First-principles data

Ba3O2 (P4/nmm) (spin-orbit: if heavy) was studied in isotropic Eliashberg theory in r2SCAN, where its superconducting temperature by isotropic Eliashberg theory in r2SCAN, with any correction for spin-orbit coupling equals 0.2 K.
Within r2SCAN+rVV10, GaInSe3 (Cm) is found to have a density of 5.23 g/cm³, an energy above competing phases of 25 meV/atom and a cohesive energy of 3.43 eV/atom.
Within r2SCAN meta-GGA, RhSbSe (Pca21) is found to have a formation energy of -0.64 eV/atom.
Within r2SCAN meta-GGA, In4NiEu (Cmcm) is found to have a shear modulus of 34 GPa and a Young's modulus of 86 GPa.